First-principles data

NdIn2Bi in P4/mmm
functional: r2SCAN+rVV10
formation energy: -0.57 eV per atom

CeAl2Si2 in P-3m1
functional: r²SCAN
formation energy: -0.42 eV per atom

Y₃Fe₂Co₇ in R-3m
functional: r²SCAN
formation energy: -0.12 eV per atom

bromide of Millon's base (Hg₂NBr)
functional: r2SCAN+D4
formation energy: 0.12 eV per atom
experimental value: Hg2NBr (phase not stated): formation enthalpy = 15 kcal/mol